DFT-r2SCAN run on CdSnZn2Te4 (space group Fmm2) finished: calculated bandgap energy = 0.66 eV
DFT-r2SCAN run on aluminum telluride (space group Imm2), keeping the Ga2Te3 lattice finished: Debye temperature from elastic wave velocities = 205.6 K
DFT-r2SCAN run on Cs2KSnOF5 (space group I4mm), -0.8% uniaxial deformation along [110] finished: calculated bandgap energy = 3.65 eV
DFT-PBEsol run on Li3PSe4 (space group I-42m) finished: compression modulus = 29 GPa
PBE0 run on cobalt phosphosulfide (space group Pca21) finished: energy at which optical absorption first reaches 10 per micrometre = 3.286 eV, optical reflectivity at a wavelength of 589 nm = 35.12 %, RI at 589 nm = 3.909, extinction coefficient at 589 nm = 0.000, RI at 193 nm = 2.298, extinction coefficient at 193 nm = 2.439
SevenNet-l3i5 (machine-learned potential) run on TiMn2Fe5 (space group I4/mmm) finished: formation energy per atom = -0.16 eV per atom
HSE06+BSE run on CIP (space group Pmmn) finished: binding energy of the lowest Q = 0 exciton = 2.311 eV, first bright exciton energy EX = 3.187 eV
DFT-PBEsol run on RuRhCo6 (space group Pmm2), +2% isotropic strain within the (001) plane finished: maximum first-shell Rh–neighbour separation r_max = 2.601 Å, perpendicular strain ε⊥ along the (001) normal = -1.408 %
HSE06@PBE run on Mg2SnSiN4 (space group I-4), -2% uniaxial deformation along [001] finished: calculated bandgap energy = 3.38 eV
DFT (LDA) run on Hf5Zn3 (space group P4/mmm) finished: DOS near EF (about ±0.2 eV) = 0.694 states/eV per atom
PBEsol+SOC run on Cr3Ru (space group Pm-3n), keeping the Cr3Co lattice finished: DOS near EF (about ±0.2 eV) = 1.282 states/eV per atom, largest atomic spin magnetic moment = 0.000 μ_B
r2SCAN+D3(BJ)-ATM run on V2CSb (space group P63/mmc), +3% isotropic strain within the (0001) plane finished: DOS near EF (about ±0.2 eV) = 0.902 states/eV per atom, strain energy Es = 23.08 meV per atom, average in-plane stress (σxx + σyy)/2 (tensile > 0) = 9.020 GPa